Computed values

| Crystal | Case | Theory | Remark | Core-level Al 2p binding-energy shift (relative to the perfect crystal) [eV] |
|---|---|---|---|---|
| corundum (Al2O3) | pair made of a Cl dopant on an O site and a Cl dopant on an O site, charge 0, atom: Al with 4 O at 1.78 to 1.93 Å and 2 Cl at 2.28 to 2.30 Å, 2.3 Å from the defect | PBEsol ΔSCF on r2SCAN geometries | such values missed their lab check, which had only other elements; less sure, as charge may have moved towards the hole | 0.13 |